Calculated properties

- monoclinic Mn-Ir-Cu compound Mn<sub>2</sub>IrCu [C2/m], lattice fixed to that of Mn<sub>2</sub>IrPd: PBEsol largest on-site spin moment 3.125 μB